We ran DFT (PBE) on hexagonal InAs (P6₃mc, no. 186) (using the InSb cell parameters) (remark: doubtful) and found that its C44 is 16.95 GPa, its Poisson's ratio (Hill) is 0.057, its speed of sound (longitudinal, polycrystalline) is 3.021 km s⁻¹, its aggregate shear-wave velocity VS is 2.070 km s⁻¹ and its Debye characteristic temperature from elastic data is 203.1 K. As measured, unstrained InAs (F-43m) has a Poisson's ratio of 0.28 (polycrystal), a longitudinal speed of sound of 4.28 km/s and a transverse speed of sound of 2.35 km/s. As measured, unstrained InAs (sphalerite, F-43m) has a Debye temperature of 249 K (0 K).
We ran DFT (PBE) on tetragonal HfZrTi₂S₈ (P422, no. 89) (remark: doubtful: it includes the strain energy of another functional's geometry) and found that its ΔEf is -1.2 eV/atom.
We ran rev-vdW-DF2 on SnGe3Se2S2 (Pm) (+3% biaxial strain in the (001) plane) and found that its direction-averaged hole mass mh (harmonic mean) is 0.665 m₀, its E_strained − E_unstrained is 9.919 meV per atom and its mean in-plane normal stress in the tension-positive convention is 2.221 GPa.
When trigonal ZnHgSSe (P3m1, no. 156) is calculated with DFT (PBEsol), the ρ is 6.572 g/cm³, the nearest-neighbor distance averaged over all atoms is 2.407 Å, the cell length a is 4.059 Å, the unit-cell edge length c is 6.676 Å and the ⟨dNN⟩ (Zn site, 4-fold coordination) is 2.430 Å.